Computed values

When a surface Hf atom (bonded to 6 O, and to O of the adsorbate; 1.1 Å below the adsorbate-free surface's top heavy atom) beside intact adsorbed iPrOH on hydroxyl-covered monoclinic HfO$_2$(001) with a bridging OH density of 7.6 × 10¹⁴ cm⁻² (θ = 0.95 nm⁻²) is calculated with PBEsol ΔSCF on r2SCAN+rVV10 geometries (remark: its lab check passed, but had no case like this; less sure for a transition metal in a compound), the Hf 4f7/2 binding energy shift relative to the substrate peak is 0.05 eV.